DFT results

At the AM05 level, Ru4Al [I4/m] shows a calculated band gap Eg of 0.0 eV.

At the DFT (r2SCAN) level, RbOsF6 [R-3m] shows a volumetric mass density of 4.969 g/cm³, a mean nearest-neighbour distance of 2.028 Å, a unit-cell edge length a of 7.713 Å, a cell length c of 7.583 Å and a mean distance between the osmium site and the 6 closest atoms of 1.900 Å.